DFT results

Formula  Space group  Case  Method  Remark  Result
amorphous InGaZnO4 with a low mass density of 5.53 g cm⁻³  -  11 O atoms (those within 4 Å of the defect) at an O vacancy holding one H (charge -1; as H on metal; the missing O was bonded to 1 Ga and 2 Zn; nearest metals Ga at 1.6 Å, Zn at 2.4 Å, Zn at 2.8 Å, Zn at 3.3 Å and Ga at 3.3 Å)  DFT-r2SCAN  not checked against measurements; a learned potential made the glass; metals trap two of the electrons, and in HSE06 such forms are almost never as stable as charge +1; without the cell's charged background, about 0.2 eV higher per unit of positive charge  mean initial-state ΔEB(O 1s) relative to the same atoms with no defect -0.14 eV
free pair of neutral copper and ruthenium atoms  -  state: lowest found, energy reference: free atoms  scalar-relativistic LDA  not checked against measurements  V(r = 1.3 Å) 26.09 eV; V(r = 1.4 Å) 15.20 eV; V(r = 1.5 Å) 8.450 eV; V(r = 1.6 Å) 4.161 eV; V(r = 1.8 Å) -0.656 eV; V(r = 2 Å) -2.412 eV
wurtzite-structure AlN containing 16.7 at.% magnesium and 8.33 at.% tantalum relative to total cations  -  (0001) film, biaxial strain ε = +1%, one Al36Mg8Ta4N48 quasirandom cell, lowest-lying unconstrained +P to −P path found, 48 f.u.  r2SCAN+rVV10  not checked against measurements  activation barrier for ferroelectric switching 77.5 meV per formula unit
Pca2₁ HfO2 with Zr on 75% of cation sites, the dopants filling neighbouring cation planes one after another along b  -  cell and ions relaxed to zero stress, Zr24Hf8O64 cell, single-domain state, 1 along the long axis, 3 along P measured from the fluorite phase  DFT (LDA)  not checked against measurements  d33 piezoelectric coefficient -3.3 pm/V; d31 piezoelectric coefficient -0.9 pm/V; d32 piezoelectric coefficient -2.6 pm/V; d15 piezoelectric coefficient -1.9 pm/V; d24 piezoelectric coefficient 8.5 pm/V; effective thin-film piezoelectric constant d33,f, clamped in plane, along c -4.50 pm/V
gas-phase ion-pair formation e⁻ + SiH3(Me-amd) → SiH3⁺ + Me-amd⁻ + e⁻  -  Me-amd: N,N'-dimethylacetamidinato  ωB97M-V//ωB97X-D3(BJ)  not checked against measurements  thermochemical threshold at 0 K 10.24 eV
dissociation of SiCl3N(C(CH3)(NCH3))(CH3)* into SiCl2N(C(CH3)(NCH3))(CH3)* and Cl* on the Si-terminated (011) surface of MnP-type RhSi (axes b < a < c)  -  -  optB88-vdW//rev-vdW-DF2  the same calculation in rev-vdW-DF2 missed its lab check; the saddle is mainly another motion than the bond's breaking  transition-state energy referenced to the vapor-phase reactant -1.01 eV
cubic rocksalt (B1) AlN with 4.17% boron substitution on the cation sublattice  -  zero external stress, random alloy modelled by one Al46B2N48 SQS  r2SCAN+rVV10  this method missed its lab check  total energy difference with respect to the wurtzite phase 350.3 meV per formula unit
reaction Rh(C2H4)2(Cp)* + H* → Rh(C2H4)2* + CpH* on Rh(111)  -  -  harmonic transition-state theory on r2SCAN+rVV10//rev-vdW-DF2  the same calculation in rev-vdW-DF2 missed its lab check on barriers; only an estimate, as no saddle converged; the slab's lower magnetic state isn't used  log10 of the forward rate constant in site⁻¹ s⁻¹ at 200 °C and unit coverages 2.8; log10 of the forward rate constant in site⁻¹ s⁻¹ at 300 °C and unit coverages 4.6; log10 of the forward rate constant in site⁻¹ s⁻¹ at 400 °C and unit coverages 5.9; base-10 logarithm of the per-site reverse rate constant in s⁻¹ at 300 °C and unit coverages -6.8
Ru(OH)2⁺ formation from gas-phase RuO(OH)2 (e⁻ + RuO(OH)2 → Ru(OH)2⁺ + O + 2e⁻)  -  -  r2SCAN-D4//ωB97X-D3(BJ)  not checked against measurements; a ground state's spin is unsure  thermochemical threshold at 0 K 13.58 eV
gas-phase reaction RhCp(CO)(PMe3) → RhCp(PMe3) + CO  -  -  a collision-limit estimate on ωB97M-V//PBE0-D3(BJ)  not checked against measurements; unsure, as CCSD(T) disagrees; a ground state's spin is unsure  log₁₀ of the upper-bound high-pressure-limit rate coefficient in s⁻¹ at 200 °C -6.6; log₁₀ of the upper-bound high-pressure-limit rate coefficient in s⁻¹ at 300 °C -2.2; log₁₀ of the upper-bound high-pressure-limit rate coefficient in s⁻¹ at 400 °C 0.9
scandium trialuminide  Pm-3m, #221  S bound to the Al vacancy  RPBE on rescaled r2SCAN geometries  not checked against measurements  log₁₀(N_vac/N_host) for a trapped S fraction of 0.5 at T = 100 °C -37.5; log₁₀(N_vac/N_host) for a trapped S fraction of 0.5 at T = 400 °C -20.9; log₁₀(N_vac/N_host) for a trapped S fraction of 0.5 at T = 800 °C -13.3
methylated a-SiO2 representing SiOCH, with surface densities of 2.8 nm⁻² for Si-CH3 and 1.4 nm⁻² for OH  -  reaction HCOOH → CH2O2(CH3)* (in which the surface's Si-C bond parts, with what it took from the surface in brackets), lateral cell area: 1.45 nm²  r2SCAN+rVV10  this method missed its lab check on barriers; one patch of a glass that a learned potential made; the slab may have a lower form  activation barrier from the adsorbed state 3.10 eV; energy of the transition state with respect to the separated reactants 2.32 eV
a (110) superlattice of rutile TiO2 and SnO2  -  1 and 3 cation planes in turn, stress-free, space group Pm  DFT-PBEsol  not checked against measurements  lowest Γ-point optical phonon frequency (48-atom cell, no LO-TO splitting) 54 cm^-1; highest long-wavelength optical phonon frequency (48-atom cell, no longitudinal-transverse splitting) 775 cm^-1
Si3Ge (P-4m2) with a substitutional Sb concentration of 3.8×10²⁰/cm³ (3.12% of Ge lattice sites)  -  chemically ordered alloy, periodic neutral impurities, r2SCAN lattice of the undoped host, spin-orbit coupling neglected  HSE06 on r2SCAN geometries  not checked against measurements  band velocity at EF normalised to the undoped value after correction for band folding by the dopant array 1.02; unfolded-band spectral weight at kF 97 %; projection of the band onto Sb atoms at the Fermi surface 4.3 %; contribution of the replaced host atom to the band at the Fermi surface before doping 1.3 %
gas-phase dissociative ionization e⁻ + CH2OMe → OCH3⁺ (rearranged) + CH2 + 2 e⁻  -  parent molecule: methoxymethyl radical  B2GP-PLYP-D3(BJ)//ωB97X-D3(BJ)  not checked against measurements  thermochemical threshold at 0 K 11.30 eV
monoclinic diarsenic triselenide  P21/c, #14  P interstitial  DFT-HSE06  -  distance between P and its nearest neighbor Se in the +3 charge state 2.25 angstrom; distance between P and its nearest neighbor Se in the +1 charge state 2.25 angstrom; distance between P and its nearest neighbor Se in the -1 charge state 2.22 angstrom; distance between P and its nearest neighbor Se in the -3 charge state 2.31 angstrom
gas-phase reaction La(OiPr)3 + H2O → La(OH)(OiPr)2 + iPrOH  -  -  PBE0-D3(BJ)  -  imaginary frequency of the transition state (absolute value) 779 cm^-1; interatomic distance between oxygen and hydrogen in the transition state, for the bond that breaks 1.208 angstrom; interatomic distance between lanthanum and oxygen in the transition state, for the bond that breaks 2.404 angstrom; forming O-H bond length in the transition state 1.215 angstrom; forming La-O bond length in the transition state 2.458 angstrom
clean (10-10) surface of GaN  -  C atom (in C5H7O2; bonded to 3 H and C; one of 2 alike) of reacted acetylacetone (enol) (split into C5H7O2 (on Ga) and H (on N)), θ = 1.01 nm⁻²  PBEsol ΔSCF on r2SCAN+rVV10 geometries  its lab check passed, but had no case like this; other products may be lower  C 1s binding energy (referenced to the vacuum level of the adsorbate-free surface, calibrated to one measured line) 289.97 eV
clean NiSi(010) surface (indexed in Pnma with b as the shortest axis)  -  N atom (in N2; bonded to N, and to Ni of the surface) of reacted N2O (split into N2 (on Ni) and O (on Si)), θ = 0.89 nm⁻²  r2SCAN ΔSCF on r2SCAN+rVV10 geometries  not checked against measurements; the thin slab distorts; the surface is metastable, as it has a lower form; other products may be lower  core-level N 1s binding-energy shift (relative to N bonded to N and O in gaseous N2O, after adding the adsorbate-free surface's work function) -7.38 eV; initial-state part of the N 1s shift (relative to N bonded to N and O in gaseous N2O, after adding the adsorbate-free surface's work function) -2.75 eV; final-state (screening) part of the N 1s shift (relative to N bonded to N and O in gaseous N2O, after adding the adsorbate-free surface's work function) -4.63 eV
H-covered Si(100)-p(2×1) with all dimers doubly occupied (one H per dimer Si)  -  O atom (in O3Ru; bonded to Ru, and to 2 Si of the surface; one of 2 alike) of reacted RuO4 (split into O2Ru (on Si) and 2 × O (on Si)), θ = 0.85 nm⁻²  PBEsol ΔSCF on r2SCAN+rVV10 geometries  its lab check passed, but had no case like this; other products may be lower  O 1s binding energy (referenced to the vacuum level of the adsorbate-free surface, calibrated to one measured line) 536.33 eV
interstitial O in a stack of monoclinic ZrO2(010) between TiN(001) electrodes with 5.5 extra O per nm²  -  2.4 angstrom beneath interface no. 1 within the electrode, 9.2×10¹³ per square centimetre  DFT-r2SCAN  one site in one model; the defect moves or rebonds away from this site; only its sign was checked against measurements  change in the barrier to electrons at the gate electrode (positive when the effective work function goes up) -0.04 eV
reaction MoCp2* + H* → Mo(Cp)* + CpH* on Mo(111)  -  -  r2SCAN+rVV10//rev-vdW-DF2  this method puts whole depositions too far uphill  reaction energy relative to isolated adsorbed species, without coadsorbate interactions 0.07 eV
Ru substituting for Al at the Σ3 (112)[1-10] symmetric tilt grain boundary in NiAl with the CsCl structure  -  Al-site substitution at the loosest site, GB area per solute 0.80 nm²  DFT-r2SCAN  not checked against measurements; a lower, rearranged form isn't counted  solute binding energy relative to a substitutional site in bulk NiAl, negative if bound -0.12 eV
non-crystalline In–Ga–Zn oxide with [In]:[Ga]:[Zn] = 1:3:6  -  Zn atom (neighbours O at 1.94, 1.95 and 1.96 Å; H at 1.75 Å; nearest metal Ga at 2.88 Å; 1.75 Å from the defect) at interstitial H (charge 0; as H on metal; nearest metals Zn at 1.7 Å, Zn at 1.7 Å, Ga at 2.8 Å, Zn at 2.8 Å and Zn at 3.1 Å)  DFT-r2SCAN  a learned potential made the glass; the structure isn't a minimum in HSE06; this form is never the stable one in HSE06  local s spin magnetization inside the PAW sphere -0.006 electrons; p-projected spin density integrated over the atomic PAW sphere 0.015 electrons; d-projected spin population within the atomic PAW sphere 0.044 electrons